Computed values

Crystal & Space group & Case & Functional & Maximum local spin moment [μ_B] \\
\hline
cubic ScNiSb & F-43m & with the lattice vectors of LuNiSb & WC & 0.000 \\
orthorhombic Y$_{5}$Ni$_{5}$Ga & Cmcm & - & PBE & 0.000 \\